Calculated properties

1. WMo3S4Te4 (space group Pm): GW (G0W0@PBEsol) computed energy gap 0.88 eV
2. TiMoS3Se (space group P3m1, #156), -0.5% [11-20] uniaxial strain: PBE+D3(BJ) computed energy gap 0.00 eV